Calculated properties

r²SCAN run on β-V4As3 finished: average interband contribution to Im(ε) in the 800–2500 nm range = 29
r²SCAN run on BaCuGe in Pnma finished: average interband contribution to Im(ε) in the 800–2500 nm range = 14
r²SCAN run on Pd5Ag2Au5 in C2/m finished: average interband contribution to Im(ε) in the 800–2500 nm range = 24
r²SCAN run on La6PdGa2 in P-62m finished: average interband contribution to Im(ε) in the 800–2500 nm range = 54
r²SCAN run on BaPdZnSi2 in I-4m2 finished: average interband contribution to Im(ε) in the 800–2500 nm range = 17
r²SCAN run on V4W3Mo in Pmmm finished: average interband contribution to Im(ε) in the 800–2500 nm range = 28
r2SCAN+rVV10 run on SnBiAs in C2/m finished: average interband contribution to Im(ε) in the 800–2500 nm range = 28
r²SCAN run on SrAgAu2Al in I-4m2 finished: average interband contribution to Im(ε) in the 800–2500 nm range = 35
r²SCAN run on La3Pd2Sn4 in C2/m finished: average interband contribution to Im(ε) in the 800–2500 nm range = 26
r²SCAN run on CaAu8Zn4 in I4/mmm finished: average interband contribution to Im(ε) in the 800–2500 nm range = 52
r²SCAN run on Sc8CTe4S3 in R-3m finished: average interband contribution to Im(ε) in the 800–2500 nm range = 17
r²SCAN run on Hf5VSb2 in I4/mcm finished: average interband contribution to Im(ε) in the 800–2500 nm range = 29